Computed values

At the GGA-PBEsol level, ordered In0.4Al0.6Sb0.8As0.2 (R3m, rhombohedral) (remark: without LO-TO splitting) shows a top zone-centre optical mode of 348 cm^-1.
At the DFT-LDA level, Mg2GeSe4 (I-42m, tetragonal) (remark: doubtful) shows a directionally averaged hole effective mass (harmonic mean) of 1.156 mₑ.